Calculated properties

With r2SCAN+U, we obtain for CaNiVO(PO4)2 (Pnma) an energy separation to the next valence band of the same spin of 0.00 eV.

With r2SCAN, we obtain for Mg$_{6}$MnS$_{8}$ (Fm-3m) an energy separation to the next valence band of the same spin of 0.00 eV.

Calculations on Cs₃MnH₅ (I4/mcm) with r2SCAN yield an energy separation to the next valence band of the same spin of 0.24 eV.

Calculations on CsZnCmS$_{3}$ (Cmcm) with r2SCAN+rVV10 yield an energy separation to the next valence band of the same spin of 0.00 eV.

Calculations on Ba$_{2}$Cu$_{2}$CoO$_{2}$S$_{2}$ (I4/mmm) with r2SCAN yield an energy separation to the next valence band of the same spin of 0.01 eV.

Calculations on Sn$_{2}$MoO$_{6}$ (P4$_{2}$/mnm) with r2SCAN+U yield an energy separation to the next valence band of the same spin of 0.00 eV.

Calculations on BaNi2In8O15 (Cmc21) with r2SCAN+U yield an energy separation to the next valence band of the same spin of 0.00 eV.

With r2SCAN, we obtain for LiAgPuS$_{3}$ (P2$_{1}$/m) an energy separation to the next valence band of the same spin of 0.02 eV.